DFT results

compound & symmetry & system & theory & remark & result \\
\hline
gaseous InEt(hmds) & - & name: (bis(trimethylsilyl)amido)(ethyl)indium & B2GP-PLYP-D3(BJ)//ωB97X-D3(BJ) & not checked against measurements & vertical IP 6.64 eV; ionization energy (adiabatic) 5.56 eV; EA_v 1.22 eV; adiabatic electron affinity Eea 1.88 eV; vertical detachment energy of the anion 2.24 eV \\
strontium subnitride & R-3m & geometry optimized at the r²SCAN level & r2SCAN with spin–orbit coupling + Boltzmann transport with a constant mean free path & the same calculation in r2SCAN missed its lab check; without dispersion, so weakly bound layers or chains may lie too far apart; so anisotropic that a polycrystal's value can lie far from the mean & apparent carrier conc. n_Hall at 295 K (from magnitude of avg. RH) 1.58 ×10²² cm⁻³; Hall mobility at 295 K normalized to a 1 nm mean free path 1.06 cm²/(V s) \\
InGaZnO4 & P2/m & Mg on Zn's site next to interstitial F, Ga and Zn ordered in rows, charge 0, spin 1/2, about C1 symmetry, nucleus: Zn with 5 O at 1.96 to 2.08 Å, 2.08 Å from the atom with the most spin & HSE06 & a lower, rearranged state exists & ⁶⁷Zn quadrupolar coupling constant CQ -13.4 MHz; asymmetry parameter of the electric-field-gradient (EFG) tensor 0.32; net spin within the atom's Voronoi cell 0.000 electrons; site-projected net spin of s character (PAW sphere) -0.006 electrons; local p-channel spin population (PAW-sphere projection) -0.006 electrons; d-projected spin magnetization within the atom's PAW sphere 0.012 electrons \\
amorphous SiO2 with 4.1×10¹⁴ OH/cm² & - & reaction [C2F3O2]* + Hf(NMe2)4 → NMe2* + [C2F3O2]Hf(NMe2)3 (Hf(NMe2)4 = tetrakis(dimethylamido)hafnium) at a full inhibitor layer of CF3COOH (bound by CF3COOH + OH* → C2O2F3* + H2O; 3.4 per nm²), less one molecule per cell,, 1.45 nm² slab cell, gas phase at 10 Pa & transition-state theory on optB88-vdW//r2SCAN+rVV10 & not checked against measurements; a higher saddle may lie on the way; an unconfirmed saddle; one patch of a glass that a learned potential made; the separated products may be too high; the slab has a lower form; with estimated vibrations & log10(net TOF / s⁻¹) at 150 °C, without competing reactions 2.7; log10(net TOF / s⁻¹) at 250 °C, without competing reactions 1.1; log10(net TOF / s⁻¹) at 350 °C, without competing reactions 0.1 \\
O vacancy in an m-HfO2(010) stack contacted on both sides by W(110) electrodes & - & 4.2 angstrom from the electrode's outer atomic plane at interface no. 1, inside monoclinic HfO2, bonding partners 3 Hf, 9.4×10¹³ per square centimetre & LAK & one site in one model; not checked against measurements & E_f(EF,electrode) relative to molecular O2 6.44 eV; oxygen scavenging energy of this site, with the O ending as an interstitial in the electrode interior (negative = favorable) 7.24 eV; energy change on moving this site's O atom to the closer interface (negative if energetically favorable) 1.57 eV \\
diamond cubic silicon & Fd-3m & Ta_i center, charge +2, spin 3/2, about Td symmetry, nucleus: Si with 4 Si at 2.34 to 2.36 Å, 4.83 Å from the atom with the most spin, mean of 4 alike & HSE06 & sensitive to the k-mesh; rough, as it's sensitive to the k-mesh; the isotropic part lacks core polarization & ²⁹Si principal hyperfine coupling constant (smallest in magnitude) -7.77 MHz; ²⁹Si principal hyperfine coupling constant (intermediate in magnitude) -7.77 MHz; largest-magnitude principal component of A(²⁹Si) -11.5 MHz \\
product complex of the gas-phase ligand exchange Cu(dmap)2 + Si2H6 → CuH(dmap) + CH3N(CH3)CH2CH(CH3)OSiH2SiH3 & - & doublet; dmap: 1-dimethylamino-2-propoxide & ωB97X-D3(BJ) & - & entropy change from the isolated reactants at 298 K and 1 bar -176.0 J/(mol K); r_O–Si (extra reactant–reactant bond) 1.98 angstrom; O-Si MBO (additional reactant–reactant bond) 0.48; net Hirshfeld charge on the first reactant moiety 0.39 e; excess of spin-up over spin-down electrons on the first reactant's atoms 0.86 \\
4H-silicon carbide & P6_3mc & Cu_Si center, energetically preferred configuration in each charge state & HSE06 & not checked against measurements & (0/-1) charge transition level above the VBM at -1.5% hydrostatic volume change 1.256 eV; (0/-1) charge transition level above the VBM at +1.5% hydrostatic volume change 1.240 eV; CTL (0/-1) referenced to the valence band edge, -2% in-plane biaxial strain on (001) 1.047 eV; CTL (0/-1) referenced to the valence band edge, +2% in-plane biaxial strain on (001) 1.263 eV; (0/-1) charge transition level above the VBM at -1% strain under uniaxial stress along [100], most favorable defect orientation 1.156 eV; (0/-1) charge transition level above the VBM at +1% strain under uniaxial stress along [100], most favorable defect orientation 1.233 eV \\
surface step Al(CH3)2ClI* + ScI2* → Al(CH3)ClI* + Sc(CH3)I2* on the Al/Sc-terminated (111) face of Al3Sc & - & - & harmonic transition-state theory on RPBE//rev-vdW-DF2 & close to its periodic image, so may depend on the cell's size; the barrier may be too low, as DFT didn't follow the whole path; only an estimate, as no saddle converged & log10 of the reverse reaction rate per site in s⁻¹ at unit coverages and 300 °C 0.3 \\
(0001) LaF3 & - & reaction La* + CH3CN(g) → La(CH3CN)* at a top La atom (originally bonded to 9 F), simulation cell with a 1.33 nm² cross-section parallel to the surface & ωB97M-V//r2SCAN+rVV10 & not checked against measurements & ligand uptake energy (negative = exothermic) -0.67 eV \\
β-Si3N4 & P63/m & B on Si's site next to C on N's site, charge +1, spin 1/2, on the N site with 3 Si at a mean 1.73 Å, about C1 symmetry, nucleus: Si with 4 N at 1.71 to 1.91 Å, 2.81 Å from the atom with the most spin & HSE06 & the isotropic part lacks core polarization & ²⁹Si principal hyperfine coupling constant (smallest in magnitude) -51.5 MHz; ²⁹Si principal hyperfine coupling constant (intermediate in magnitude) -52.0 MHz; largest-magnitude principal component of A(²⁹Si) -63.2 MHz \\
interstitial H at the interface between SiO2 and Si0.75Ge0.25(001) strained to the Si lattice & - & d = 1.9 Å from interface 2 into a-SiO2, bonding: 1 O (q = +1), 1 Si (q = -1) & HSE06 & one site in one model; a lower state of another sort isn't counted; the H stays a proton, with its electrons on the stack's own atoms; its depth differs with its charge; this method missed its lab check & effective correlation energy U_eff at charge state 0 -0.24 eV \\